compound	symmetry	system	functional	remark	result
ordered Hf₀.₅Zr₀.₅Ge₀.₅Sn₀.₅O₄	I4̄, #82	neutral lithium in an interstitial position, vs. pure elements, 24 atoms/cell	DFT-r2SCAN	doubtful: it includes the strain energy of another functional's geometry	formation energy 1.07 eV
B2 RuSi	-	-	AM05	doubtful	density of states within about 0.4 eV of the Fermi level 0.148 states/eV per atom
Mg₂CdSe₂S	Cmc2₁, #36	arsenic substituting for selenium, with 8.33% arsenic	DFT-r2SCAN	-	net spin moment of the cell 0.997 μB; largest spin moment on one atom 0.328 μB
KAgCu₆O₄	R3̄m, #166	-	MACE-MPA-0 (machine-learned potential)	doubtful: it relaxed to a cell whose proportions differ from the given one's by over 8%	elastic constant C11 70.91 GPa; elastic constant C12 60.35 GPa; elastic constant C13 46.40 GPa; elastic constant C33 64.87 GPa; elastic constant C44 0.23 GPa; highest zone-centre vibration of the computed cell 644.6 cm⁻¹
La₂AuAgSb₄	P4̄m2, #115	copper substituting for silver, sublattice concentration 1/4	DFT-PBEsol	-	density of states within about 0.4 eV of the Fermi level 0.289 states/eV per atom
In2Bi	P63/mmc	(11-20) surface, 5.4 Å film	DFT-PBEsol	-	density of states within about 0.2 eV of the Fermi level 0.396 states/eV per atom
Sb₂SeTe₂	-	neutral tellurium-on-selenium antisite defect in a sheet, 35-atom simulation cell	DFT-HSE06	-	calculated widest gap near the Fermi level 1.260 eV; calculated gap between filled and empty levels 1.260 eV
kotoite-type Mg₃B₂O₆	-	neutral magnesium monovacancy (site 1 of 2), vs. pure elements, 44 atoms/cell	DFT-PBEsol	-	formation energy 9.51 eV
sinoite (Si₂N₂O)	-	phosphorus substituting for oxygen, with 16.7% phosphorus	HSE06@PBE	-	calculated widest gap near the Fermi level 3.190 eV; calculated gap between filled and empty levels 2.091 eV; net spin moment of the cell 1 μB; largest spin moment on one atom 0.293 μB
ZnSiN₂(112̄0) surface	P3m1, #156	7.6 Å thick	HSEsol	-	ionization potential 5.97 eV
LaNi₂P₂(100) surface	I4/mmm, #139	6.0 Å thick	DFT-r2SCAN	doubtful: it includes the strain energy of another functional's geometry	surface energy 1.41 J/m²
akimotoite (MgSiO₃)	-	(0001) slab, 13.7 Å thick	HSE06@PBE	-	ionization potential 6.48 eV
gamma-TaNO(001) surface	-	12.8 Å thick	DFT-PBE	-	ionization potential 6.08 eV
AuAlSn₂(112̄0) surface	P3̄m1, #164	4.5 Å thick	DFT-PBEsol	-	mean distance to the nearest neighbour 2.660 Å; distance between the film's outermost nuclei 2.406 Å; shortest distance between two atoms 2.594 Å
PtCoOSe	R3m, #160	-	DFT-PBE	-	volume 14.2 Å³ per atom
NiAs-type NiTe(112̄0) surface	P6₃/mmc, #194	7.9 Å thick	DFT-PBE	doubtful: it includes the strain energy of another functional's geometry	surface energy 0.44 J/m²